Computed values

Within RPBE on r2SCAN geometries, interstitial vanadium diffusion in titanium diboride (P6/mmm, hexagonal) (remark: not checked against measurements) is found to have a migration barrier within the (001) plane of 0.71 eV and a migration energy for three-dimensional diffusion of 2.41 eV.
Within r2SCAN, a defect pair of a Mg-on-Sc substitution and a Mg-on-Sc substitution (MgSc–MgSc) in cubic scandia (Ia-3, cubic) (lowest formation energy configuration for each q) (remark: not checked against measurements) is found to have a defect relaxation volume for q = 0 of -2.3 Å^3, a biaxial strain coefficient of the defect formation energy ((001) plane, tensile positive), lowest value over all orientations, charge state 0 of -27 meV/%, a (dE_f/dε_∥)_max over orientations, (001) biaxial strain, tension positive, q = 0 of 130 meV/%, a strain derivative of the defect formation energy for uniaxial stress along [110] (tensile strain positive), charge state 0, minimum over defect orientations of -17 meV/% and a strain sensitivity of the defect formation energy under [110] uniaxial tensile stress, signed maximum over orientations (q = 0) of 100 meV/%.
H interstitial near the Si(001) interface with HfO2 (0.8 Å into the amorphous HfO2 from interface 2, the lower (001) face of Si against HfO2, bonded to 1 O at charge +1, bonded to 2 Hf at charge -1) was studied in HISS (remark: one site in one model; one charge is only metastable; its rebonding leaves an atom further out short of a bond; its depth differs with its charge; the same calculation in HSE06 missed its lab check), where its 0/-1 trap level above the silicon valence band edge equals -0.20 eV.
hydroxylated α-Al2O3(1-102), with 4.1 terminal OH and 4.1 bridging OH per nm², after adsorbing 3.3 HCl per nm² (1.22 nm² supercell) was studied in r2SCAN+rVV10 (remark: from a provisional projection; the starting surface has a lower form), where its back-bond strength as mean ICOHP before modification, O–Al bonds that stay intact at surface O bonding to 1 added H equals -5.54 eV and its mean ICOHP of remaining oxygen–aluminum back bonds after the modification at surface O attached to 1 added H equals -4.03 eV.
V_Mo at the Mo/Si-terminated C11b MoSi2(110) surface (surface reconstruction not considered) was studied in r2SCAN + transition-state theory with r2SCAN vibrations (remark: this method missed its lab check on pure metals' adatoms; a lower path may exist; uses lower magnetic states in which it wasn't relaxed; this ideal face wouldn't be stable in equilibrium), where its log10 of the in-plane defect diffusivity perpendicular to [-110] in cm²/s at 300 °C equals -22.9.
Within r2SCAN+rVV10, the band of the wag of SiH2 bonded to two Ge (one mode per cell) at the reacting site before the step SiH2* → SiH* + H* (bridging neighbouring atoms of two dimers in one row (Ge and Ge)) on 1 ML Ge/Si(001)-2×1, otherwise clean (2.4 nm² surface cell) (remark: not checked against measurements) is found to have an infrared intensity I⊥ (per cell, field perpendicular to the surface plane) of 0.0 km/mol.
Within r2SCAN-D4/SMD//B3LYP-D4, the Si–N bond-breaking reaction between HF2⁻ and a cluster mimicking silicon nitride (Si(NH2)3-NH2) under aqueous conditions (microsolvated by 6 extra waters, 1 mol/L etchant, associative route) (remark: this method missed its lab check; the change with temperature is unreliable; ωB97M-V's Si-N barriers are far below those from measured etch rates) is found to have a log10(k_Eyring/s⁻¹) per bond at 80 °C with 1 mol/L etchant of 9.2.
the product complex of the gas-phase abstraction Ni(tmeda)Cl2 + Cl → Ni(CH3N(CH2)CH2CH2N(CH3)CH3)Cl2 + HCl (doublet; tmeda: tetramethylethylenediamine) was studied in ωB97X-D3(BJ) (remark: spin-contaminated), where its length of the C–H bond that is cleaved in the reaction equals 3.29 Å, its carbon-hydrogen bond order from Mayer analysis for the bond that the reaction breaks equals 0.00, its Cl-H bond distance (bond that forms during the reaction) equals 1.32 Å and its Mayer bond order (MBO) of the Cl–H bond created during the reaction equals 0.87.
amorphous Ru72B28 with one added Ti atom (initial guess: largest voids, structure relaxed, mean across sites) was studied in r2SCAN (remark: not checked against measurements; a learned potential made the glass), where its incorporation energy with respect to bulk Ti equals -1.14 eV.
Within HSE06 on r2SCAN geometries, a Ga atom (bonded to 5 O; 2.66 Å from the defect) at interstitial H (charge +1; as a hydroxyl; nearest metals Ga at 2.3 Å, Ga at 2.4 Å, Ga at 2.7 Å, Ga at 2.9 Å and Ga at 3.1 Å) in gallium zinc oxide (amorphous, 5 Ga per 1 Zn) (remark: such values missed their lab check; a learned potential made the glass) is found to have a C_Q(⁷¹Ga) of -23.5 MHz.
gaseous toluene was studied in binary-encounter-Bethe (BEB) theory on G0W0 levels//ωB97X-D3(BJ) (remark: not checked against measurements), where its energy of the electron-impact ionisation cross-section maximum equals 72 eV.
Within r2SCAN, Sn on Ta's site in ferroelectric LiTaO3 (R3c) is found to have a Bader charge on Sn for defect charge state q = +1 of 2.61 e.
Within HSE06, Ag on Si's site in beta-Si3N4 (P63/m) (charge -1, spin 1, about Cs symmetry, nucleus: Ag with 4 N at 2.02 to 2.08 Å, part of the defect and with the most spin) is found to have an integrated spin magnetization in the atom's Voronoi volume of 0.634 electrons, an atomic s spin population ρs (PAW sphere) of -0.007 electrons, an integrated p spin density inside the atomic PAW sphere of 0.027 electrons, a d-orbital spin population in the atom's PAW sphere of 0.565 electrons and a f-orbital spin population in the atom's PAW sphere of 0.002 electrons.
An O atom (in ClMoO2; bonded to Mo; one of 2 alike) of the adsorbed product of the step C-H* + MoO2Cl2 → C-MoO2Cl* + HCl on diamond(111) face saturated with one H per topmost C atom (adsorption density 1.14 nm⁻²) was studied in r2SCAN+rVV10 (remark: the product may have lower forms), where its bond distance R(O–Mo) equals 1.68 Å and its height along the surface normal, measured from the adsorbate-free slab's topmost heavy atom equals 2.8 Å.
Within vdW-DF2, CHF3 on clean Ni(111) (molecular adsorption, coverage 1.20 nm⁻²) (remark: the same calculation in r2SCAN+rVV10 missed its lab check) is found to have a binding energy to the surface (negative if bound) of -0.18 eV.
A Mo atom (bonded to 2 O and 2 Cl, and to O of the surface) of intact adsorbed MoO2Cl2 on pristine bixbyite-type In2O3(111) (adsorption density 0.56 nm⁻²) was studied in r2SCAN ΔSCF on r2SCAN+rVV10 geometries (remark: its lab check passed, but had no case like this; its calibration, in a metal, may not carry over; at best metastable, as a reacted form is lower; less sure, as electrons probably drifted into a level that the hole pulls down; functionals disagree widely; less sure for a transition metal in a compound), where its Mo 3d5/2 core-level binding energy (CLBE, from the surface's pre-adsorption vacuum level, aligned to one measured peak) equals 237.61 eV.